Calculated properties

Within GGA-PBEsol, Sr4Hf3O10 (space group I4/mmm) (at 15 GPa) is found to have a volume per atom of 13.1 A^3/atom.

2H-aluminum nitride (under +3% shear between [11̄00] and [112̄0]) was studied in PET-OMAD-S (machine-learned potential), where its strain-induced change in total energy equals 3.521 meV per atom and its shear stress component equals 3.550 GPa.

Within SevenNet-0 (machine-learned potential), FeIr₃Zr₄ (space group I4/mmm) is found to have a C11 of 171.0 GPa, a C12 of 121.3 GPa, a C13 of 155.7 GPa, a C33 of 173.6 GPa and a C44 of 20.56 GPa.

Within GGA-PBEsol, FeIn₂ (space group Fddd) (remark: not the ground state) is found to have a density of 8.637 g/cm^3, an average nearest-neighbour interatomic distance of 2.730 angstrom, an a-axis length of 5.349 angstrom, a length of lattice vector b of 8.898 angstrom, a cell length c of 9.226 angstrom and a mean distance d_avg of the 10 nearest atoms from the In site of 2.939 angstrom.